Calculated properties

| Crystal | Symmetry | Method | Remark | Result |
|---|---|---|---|---|
| ordered LiSr1.5Ca0.5YMg5N6 | P3m1 | r2SCAN meta-GGA | - | decomposition energy ΔEd (compound minus competing phases) 19 meV per atom |
| Mg2In12Sn10PTe23 | Imm2 | r²SCAN+rVV10 | - | decomposition energy ΔEd (compound minus competing phases) 58 meV per atom; DOS at EF 0.36 per eV per atom |
| Na2PtCuAl4Ge2 | I4/mmm | r2SCAN meta-GGA | - | decomposition energy ΔEd (compound minus competing phases) 34 meV per atom; DOS at EF 0.08 per eV per atom |
| ThMg2Si2 | P-3m1 | r2SCAN meta-GGA | - | decomposition energy ΔEd (compound minus competing phases) 27 meV per atom; DOS at EF 0.00 per eV per atom |
| Ba5IrO8 | P-1 | r2SCAN meta-GGA | - | decomposition energy ΔEd (compound minus competing phases) 20 meV per atom |
| ordered Li2Te0.75S0.25 | I4/mmm | r2SCAN meta-GGA | - | decomposition energy ΔEd (compound minus competing phases) 27 meV per atom |
| AgPd3S4 | P2/m | r2SCAN meta-GGA | - | decomposition energy ΔEd (compound minus competing phases) 26 meV per atom; DOS at EF 0.28 per eV per atom |
| YV6S8 | P2/m | r2SCAN meta-GGA | - | decomposition energy ΔEd (compound minus competing phases) 43 meV per atom |
| Ni3Ta7O20 | Cmmm | r2SCAN meta-GGA | - | decomposition energy ΔEd (compound minus competing phases) 60 meV per atom; cohesive energy of the solid 6.90 eV atom⁻¹ |
| NbV3O10 | P21 | r2SCAN meta-GGA | - | decomposition energy ΔEd (compound minus competing phases) 26 meV per atom |
| AgMgBeAlTe4 | Pc | r²SCAN+rVV10 | - | decomposition energy ΔEd (compound minus competing phases) 18 meV per atom |
| AgBi8Sc7(BO3)16 | P-1 | r²SCANh | with spin-orbit coupling | decomposition energy ΔEd (compound minus competing phases) 21 meV per atom |
| Cs3NaMg4Te4Cl4 | P-43m | r²SCAN+rVV10 | - | decomposition energy ΔEd (compound minus competing phases) 72 meV per atom |
| BiRh4Te7 | R3 | r2SCAN meta-GGA | with spin-orbit coupling | decomposition energy ΔEd (compound minus competing phases) 32 meV per atom |
| Ag5MgBeAl5Te12 | C2 | HSEsol | - | decomposition energy ΔEd (compound minus competing phases) 11 meV per atom |